Simulation summary

- ordered Ba₀.₈Sr₀.₂O in I4/m: r2SCAN+D4 (remark: doubtful) mean electron effective mass 0.52 m_e
- magnesium mercury zinc sulfide MgHg₂ZnS₄ in R3m: optB88-vdW mean electron effective mass 0.08 m_e
- lithium hafnium rhodium germanide LiHfRhGe in F-43m: DFT (PBEsol) mean electron effective mass 0.59 m_e
- Ga₂GeMgN₄ in I-4: DFT (r2SCAN) mean electron effective mass 0.20 m_e
- Ba2CdO3 in P-3m1: DFT (r2SCAN) mean electron effective mass 0.39 m_e
- YSc3In2N6 in P2/m: r2SCAN+SOC mean electron effective mass 0.32 m_e
- calcium beryllium zinc telluride CaBeZnTe₃ in P3m1: HSE12s mean electron effective mass 0.18 m_e
- Ga4P2AsSb in P-42m: DFT (PBEsol) (remark: doubtful: the gap is so narrow that the bands may be inverted) mean electron effective mass 0.04 m_e
- cadmium magnesium sulfide Cd₆MgS₇ in R3m: DFT (r2SCAN) mean electron effective mass 0.18 m_e
- CuAu-ordered GaAlN2 in P-4m2, at 8 GPa: DFT (r2SCAN) mean electron effective mass 0.29 m_e
- BaN₂Se₂Sr₄ in C2/m: DFT (r2SCAN) mean electron effective mass 0.29 m_e
- Al₄AsP₂Sb in R3m: DFT (r2SCAN) mean electron effective mass 0.34 m_e
- Lu2SSe2 in Immm: DFT (PBEsol) mean electron effective mass 0.33 m_e
- magnesium zirconium oxide Mg₂ZrO₄ in Imma: DFT (PBEsol) mean electron effective mass 1.13 m_e
- Li-Ta-Ru-Sn compound LiTaRuSn in F-43m: SCAN mean electron effective mass 0.42 m_e
- HgLiNaSe₄Si in I-4: DFT (PBEsol) mean electron effective mass 0.17 m_e
- Li3AuCl4 in R3m: DFT (PBEsol) mean electron effective mass 0.60 m_e
- aluminum gallium titanium oxide Al₃GaTiO₈ in Cm: DFT (r2SCAN) (remark: doubtful) mean electron effective mass 2.11 m_e
- lithium lanthanum silver iodide Li₂LaAgI₆ in P-3m1: DFT (PBEsol) mean electron effective mass 2.48 m_e
- Br₄Ca₂Cl₂KNa in Amm2: DFT (PBEsol) mean electron effective mass 0.36 m_e
- CsHS₃ in P2₁: BEEF-vdW mean electron effective mass 1.24 m_e
- K2AlTlTe4 in I-42m: DFT (r2SCAN) mean electron effective mass 0.36 m_e
- Br₄Cs₂I₂Ti in I4/mmm: r2SCAN+D3(BJ)-ATM (remark: doubtful) mean electron effective mass 1.96 m_e
- MgTa2S6 in C2/m: DFT (r2SCAN) mean electron effective mass 1.33 m_e
- Ga₃In₂P₃Se₃ in Pmm2: AM05 mean electron effective mass 0.11 m_e
- Al₅As₃In₂P₄ in R3m: GAM (remark: doubtful) mean electron effective mass 0.40 m_e
- cesium magnesium iodide Cs₂MgI₄ in I4/mmm: DFT (PBEsol) mean electron effective mass 0.43 m_e
- CNaP in Cc: hybrid DFT (HSE06) (remark: doubtful) mean electron effective mass 0.79 m_e
- CdZn3S3Te in Cm: mTASK mean electron effective mass 0.23 m_e
- sodium silver gallium telluride NaAgGa₂Te₄ in I-4: DFT (PBEsol) mean electron effective mass 0.10 m_e
- In2BiSbS2 in Cm: rVV10 mean electron effective mass 0.12 m_e
- BiBrSr₄Te₂ in I4/mmm: HSEsol (remark: doubtful) mean electron effective mass 0.34 m_e